SiO2 on Si(111), O atom (bonded to 2 Si at 1.63 to 1.64 Å with an angle of 150°; 0.0 Å from the defect's centre; 4.2 Å into the amorphous SiO2 from the interface) at an O dangling bond (backed by one Si) (charge +1; 4.2 Å into the amorphous SiO2 from the interface) in a stack | HSE06 ΔSCF (remark: atoms' shifts narrowly missed their lab check; one small model of the interface; atoms move off their sites; the defect has rebonded away from its first site; not converged with the cell's size) | core-level O 1s binding-energy shift (relative to the mean line inside the amorphous SiO2 without the defect): 0.13 eV